DFT results

Calculations on the (001) surface of Ag11Sb [C2/m] with RPBE yield a DFT (RPBE) adsorption energy for S* of 0.45 eV.